InP (F-43m), negative Frank partial dislocation, b = 1/3⟨111⟩, line direction ⟨110⟩, stacking fault on (111), lowest-energy core structure found, dislocation dipole array with core separation 18 Å / r2SCAN (remark: not checked against measurements) / smallest In-P bond distance at the In core 2.49 Å / maximum In–P bond length at the In core 2.67 Å / minimum In-In bond length at the In core 2.78 Å / maximum In–In bond length at the In core 2.81 Å
gaseous C2H⁺, triplet, cation of: ethynyl radical / B2GP-PLYP-D3(BJ)//ωB97X-D3(BJ) (remark: the singlet is spin-contaminated, so the true gap is probably about twice this) / S–T gap E$_{singlet}$ − E$_{triplet}$ (without ZPVE) 0.51 eV
(10-10) face of AlN with all outermost Al singly NH$_2$-terminated and all outermost N singly H-terminated, reaction N-AlMe2* + N → N-AlMe(CH2)* + NH (hydrogen abstraction by a radical; following N-H* + AlMe3 → N-AlMe2* + CH4; the grafted Al is bonded to one N and one NH2 of the surface), calculated in a cell of 0.93 square nanometers / r2SCAN+rVV10 (remark: charges from the smooth valence density) / q$_{Bader}$(reacting C) at the TS -0.77 e / q$_{Bader}$(reacting H) at the TS 0.29 e / q$_{Bader}$(reacting N) at the TS -0.31 e
silicon vacancy close to the Si(001)/HfO$_2$ interface, in Si, d = 1.7 Å from interface 1 (top Si(001) face/HfO$_2$), site CN = 4 (Si) / TASK (remark: one site in one model; includes a wider rearrangement of the stack; not converged with the cell's size; the same calculation in HSE06 missed its lab check) / effective correlation energy U_eff at charge state +1 1.39 eV / effective correlation energy U_eff at charge state 0 -0.57 eV
non-polar orthorhombic (Pbcn) HfO2 with Y on 12.5% of the cation sites and Nb on 12.5% of the cation sites, stress-free, one quasi-random Hf24Y4Nb4O64 cell / r2SCAN (remark: not checked against measurements) / minimum pseudocubic lattice parameter 4.938 Å / middle pseudocubic lattice parameter 5.236 Å / longest pseudocubic lattice parameter 5.749 Å
Pca2_1 HfO$_2$:(Al,Sc) with 6.25% Al and 6.25% Sc on the cation sublattice and 3.12% charge-compensating V_O on the O sublattice, at zero stress, single quasirandom Hf$_{28}$Al$_2$Sc$_2$O$_{62}$ supercell without domain walls, tensor axes: 1 long axis, 3 along P (P = 0 in fluorite) / r2SCAN+rVV10 (remark: not checked against measurements) / elastic tensor component C$_{44}$ 54 GPa / elastic tensor component C$_{55}$ 47 GPa / elastic tensor component C$_{66}$ 72 GPa
gaseous Y(iPr-fmd)2, name: bis(N,N'-diisopropylformamidinato)yttrium / B2GP-PLYP-D3(BJ)//ωB97X-D3(BJ) (remark: not checked against measurements; a ground state's spin is unsure; more diffuse functions might bind the anion more; the ion is at best metastable) / electron affinity (adiabatic) -0.16 eV / anion VDE 0.07 eV
[Ru(C$_3$H$_4$N$_2$)(H$_2$O)$_5$]³⁺ dissolved in water, octahedral, doublet, ligand bound by 1 ring N, protonated at ring N; ligand, in any protonation state: imidazole / B3LYP-D4/C-PCM with 12 explicit outer waters / average distance from ruthenium to the nitrogen donor in the ligand's ring 2.014 Å / mean bond length ⟨Ru–O$_w$⟩ 2.073 Å / number of hydrogen bonds donated to outer-sphere water molecules 10 / n$_{HB}$ accepted from outer-shell waters 1
amorphous HfAl$_2$O$_5$ network, reaction Hf-O + H2O → Hf-OH + H-O of one molecule with one Hf-O bond, at one 2.07 Å bond picked for a low transition state, with the attacked Hf bonded to 7 O, and the leaving O to 2 Al and 1 Hf at angles of 103° and 104° to the bond, at the transition state / r2SCAN+rVV10 (remark: a learned potential made the glass; other bonds change too; the attacked bond doesn't fully break) / imaginary frequency ω$_i$ of the unstable mode in an otherwise rigid glass 830 cm-1 / distance of the departing oxygen atom from the attacked hafnium atom 2.01 Å / Hf–O distance (attacked atom to the molecule's O) 2.12 Å / distance d(O–H) between the molecule's O and the H being transferred 1.12 Å / leaving O–transferred H separation 1.32 Å
wurtzite GaN (P6$_3$mc), W$_{i}$ defect, charge +4, atom: Ga with 4 N at 1.84 to 2.14 Å, 1 W at 2.42 Å and 3 Ga at 2.59 to 2.70 Å, 2.4 Å from the defect / r2SCAN / ground-state Bader charge of Ga 1.47 e / defect-induced change in the Bader charge on gallium -0.14 e
surface-bound Nb(CH$_3$)$_3$Cl$_2$ on silicon-terminated NbSi$_2$(10-12) / detailed balance with unit sticking on optB88-vdW//rev-vdW-DF2 (remark: the same calculation in rev-vdW-DF2 missed its lab check on binding energies) / lg(k$_{des}$/s⁻¹) at T = 200 °C 5.6 / lg(k$_{des}$/s⁻¹) at T = 300 °C 8.3 / lg(k$_{des}$/s⁻¹) at T = 400 °C 10.2
pristine W(110), MoOCl4 adsorbed on a full inhibitor layer of butylphosphonic acid (bound by BuPO3H2 → PC4H10O3* + ½ H2; 5.4 per nm²), less one molecule per cell,, cell footprint 1.48 nm² / transition-state theory on r2SCAN+rVV10 (remark: not checked against measurements; each molecule is taken to wait as the bound ion; the adsorbed precursor is ionized, so this holds only at about one per cell; the reference layer relaxed to a lower form; with estimated vibrations) / activation energy of non-dissociative desorption at 400 °C (Arrhenius) 2.74 eV / log10 of the pre-exponential factor for molecular desorption in s⁻¹ at 400 °C 16.6 / log10[k$_{des}$,mol (s⁻¹)] at 250 °C -9.8 / log10[k$_{des}$,mol (s⁻¹)] at 400 °C -3.9 / log10[k$_{des}$,mol (s⁻¹)] at 550 °C -0.2
SiOCH model surface of methylated a-SiO$_2$ (2.8 Si-CH$_3$/nm², 1.4 OH/nm²), reaction O-H* + Ru(dmbd)(CO)3 → O-Ru(CO)3(dmbd·H)* (Ru(dmbd)(CO)3 = tricarbonyl(2,3-dimethylbutadiene)ruthenium) at a full inhibitor layer of (dimethylamino)trimethylsilane (bound by SiMe3(NMe2) + H* → SiC3H9* + C2H7N; 0.7 per nm²), 1.45 nm² supercell, gas pressure 10 Pa / transition-state theory on optB88-vdW//r2SCAN+rVV10 (remark: not checked against measurements; an unconfirmed saddle; one patch of a glass that a learned potential made; the slab may have a lower form; with estimated vibrations) / log k (base 10, k in s⁻¹) for the surface reaction from the adsorbed state at 250 °C -4.7
reaction Mo(N(CH3)2)2* + H* → Mo(N(CH3)2)* + HN(CH3)2* on Si-terminated tetragonal MoSi2(112) / r2SCAN+rVV10//rev-vdW-DF2 (remark: this method puts whole depositions too far uphill) / ΔE$_{rxn}$ (species adsorbed separately) 0.68 eV
O adsorbed on free-standing single-layer 2H-WTe$_2$ / HSE06 (remark: the same atoms are lower as another defect; not checked against measurements) / E$_{form}$ (neutral, from O$_2$ gas) 0.32 eV
the reaction CH3C(CH2)NH* → CH3C(CH2)N* + H* on Ni/Si-terminated NiSi(111) / rev-vdW-DF2 (remark: not checked against measurements) / ΔE$_{rxn}$ (species adsorbed separately) -0.07 eV
β-Si$_3$N$_4$(0001) facet functionalized with F at 6.0/nm² and NH at 6.0/nm², ligand transfer F* + BCl3 → Cl* + BFCl2, which hands Cl to a top Si atom (originally bonded to 3 N and 1 F), simulation cell with a 1.50 nm² cross-section parallel to the surface / r2SCAN+rVV10 (remark: not checked against measurements) / initial-state adsorption energy E$_{ads}$ (negative values indicate binding) -0.39 eV / E$_{rxn}$, isolated reactants to isolated products 0.05 eV / reaction energy from the separated reactants to the adsorbed products, before desorption -0.25 eV / E$_{des}$ of the gaseous product 0.30 eV
CH$_2$F$_2$ on fluorinated α-Al$_2$O$_3$(0001) with 15.3 bridging F/nm², molecular adsorption, coverage 0.73 nm⁻² / r2SCAN+rVV10 / d$_{min}$(F_ads···Al_surf), nonbonded 3.29 Å / maximum change in C–F bond length upon adsorption 0.005 Å / maximum change in C–H bond length upon adsorption 0.000 Å
the gas-phase reaction HfI4 + Si(OH)(OSiH3)3 → Hf(OSi(OSiH3)3)I3 + HI, second reactant: a molecular model of a lone silanol; surface modeled: silica / transition-state theory with Eckart tunneling on PBE0-D3(BJ)//ωB97X-D3(BJ) (remark: not checked against measurements; another of the model's groups binds in the highest saddle, which may lie too low; overstated, as the saddle lies below the reactants) / log₁₀ of the rate coefficient in cm³ molecule⁻¹ s⁻¹ at 100 °C in the high-pressure limit -15.6 / log₁₀ of the rate coefficient in cm³ molecule⁻¹ s⁻¹ at 200 °C in the high-pressure limit -16.0 / log₁₀ of the rate coefficient in cm³ molecule⁻¹ s⁻¹ at 300 °C in the high-pressure limit -16.2 / log₁₀ of the rate coefficient in cm³ molecule⁻¹ s⁻¹ at 400 °C in the high-pressure limit -16.3
bare Mo(110) surface, surface Mo atom (bonded to 10 Mo, and to 3 C of the adsorbate; 0.2 Å above the adsorbate-free surface's top heavy atom) beside the adsorbed product of the step Pt(MeCp)Me3 → Pt(MeCp)Me2* + Me*, coverage 0.89 × 10¹⁴ cm⁻² / r2SCAN ΔSCF on r2SCAN+rVV10 geometries (remark: its lab check passed, but had no case like this; the product may have lower forms) / binding energy E$_b$ of the molybdenum 3d5/2 level with respect to the Fermi energy after calibration to one experimental line 227.87 eV / ΔE$_B$(Mo 3d5/2) relative to the substrate line -0.03 eV / Mo 3d5/2 initial-state shift vs. the substrate line 0.04 eV / final-state (screening) contribution to the Mo 3d5/2 binding energy shift from the substrate line -0.07 eV
amorphous InGaZnO4 of low density (5.24 g/cm³), In atom (neighbours O at 2.01, 2.02, 2.11 and 2.12 Å; nearest metal Ga at 3.24 Å; 2.64 Å from the defect) at interstitial H (charge +1; as a hydroxyl; nearest metals Zn at 2.4 Å, In at 2.6 Å, In at 2.9 Å, In at 3.1 Å and Ga at 3.2 Å) / r2SCAN (remark: not checked against measurements; a learned potential made the glass; without the cell's charged background, about 0.2 eV higher per unit of positive charge; with the core hole its sign may differ) / initial-state contribution to the In 1s binding energy shift from the average over In atoms in the defect-free film 0.64 eV / initial-state contribution to the In 1s binding energy shift, referenced to the same atom with no defect present 0.62 eV
Zn_i in amorphous Al$_2$SiO$_5$, +2 charge state, average over supercells / DD-PBE0 on r2SCAN geometries (remark: not checked against measurements; a learned potential made the glass) / energy barrier to migrate 10 Å from the most stable site 2.34 eV
O-site N in amorphous Ga-Zn mixed oxide ([Ga]:[Zn] = 1:5), at the oxygen site with four zinc nearest neighbours at 1.89, 1.94, 1.96 and 2.19 Å prior to defect formation / HSE06 (remark: a learned potential made the glass; not checked against measurements, and a related check on crystals missed; the RPA puts such levels lower in energy; one site in one model) / transition level (+1/−1) below E$_c$ 0.88 eV
bond-breaking step that turns adsorbed CHNH into adsorbed HCN plus hydrogen adatom on Hf/N-terminated HfN(100) / r2SCAN+rVV10//rev-vdW-DF2 (remark: the same calculation in rev-vdW-DF2 missed its lab check; the program warned about an electronic state) / activation energy from the adsorbed reactant 1.30 eV